DFT (r2SCAN) run on Sc₂SnO₅ in C2/c finished: electronic permittivity by r2SCAN = 3.99
DFT (r2SCAN) run on PbGaO₂ (01-18) surface in R-3m finished: surface energy = 0.0 J/m2
hybrid DFT (HSE06) run on sulvanite-type Cu3TaSe4 in P-43m finished: complexity factor of the holes in HSE06 = 2.0, hole mass in HSE06, in the lightest direction = 0.73 mₑ, hole mass in HSE06, in the heaviest direction = 0.73 mₑ, least vertical distance from the holes' band to the next, near its edge, in HSE06 = 0.00 eV, assured complexity factor of the holes in HSE06 = 2.0, assured density-of-states mass of the holes in HSE06 = 1.18 mₑ
r2SCAN+rVV10 run on Ba₄Pd in P2/m finished: surface energy of the lowest termination of the easiest face = 0.33 J/m², work function of the lowest termination of the easiest face = 2.43 eV
DFT (r2SCAN) run on PrHfSbO₆ in P312 finished: bulk modulus = 145 GPa
DFT (r2SCAN) run on GdAlSi in I4₁md finished: largest atomic moment = 7.16 μB, magnetisation = 0.00 T, size of the spin polarisation at Fermi level = 0.00 %, lead of parallel spins over the best other order = -31 meV per magnetic atom
DFT (r2SCAN) run on LiNi₂Se₂ in P-3m1 finished: density = 5.77 g/cm³, energy above competing phases = 110 meV/atom, cohesive energy = 3.72 eV/atom, states at Fermi level = 0.66 per eV per atom
r2SCAN+rVV10 run on Nd(HCO2)3 in R3m finished: formation energy = -1.6 eV/atom
DFT (r2SCAN) run on Sr₇Al₁₂HfO₂₄Se₂ in Cm finished: bulk modulus = 73 GPa
DFT (r2SCAN) run on Gd3Tl5 in Cmcm finished: density = 11.40 g/cm³, energy above competing phases = -10 meV/atom, cohesive energy = 3.21 eV/atom, states at Fermi level = 0.53 per eV per atom
DFT (r2SCAN) run on LaPd₂Au in Pmma finished: volume = 21 Å³/atom
DFT (r2SCAN) run on KMgAsO₄ in R-3 finished: density = 3.22 g/cm³, energy above competing phases = -50 meV/atom, cohesive energy = 4.55 eV/atom
hybrid DFT (HSE06) run on Mg₂Al₂Po₅ in P-3m1 (remark: without spin-orbit coupling) finished: theoretical band gap = 0.3 eV
r2SCAN+rVV10 run on wurtzite indium(III) phosphide (10-10) surface in P6₃mc finished: ionization potential = 5.4 eV [expt.: InP (phase not stated): ionisation energy = 5.69 eV (photothreshold)]
r2SCAN+U run on CoTiAs₂O₆ (010) surface in C2/c finished: adsorption energy of H2O on a metal or metalloid ion = -0.84 eV, adsorption energy of CO on a metal or metalloid ion = -0.38 eV
r2SCAN+rVV10 run on Ta₂PdS₅ in Cmcm finished: volume = 21 Å³/atom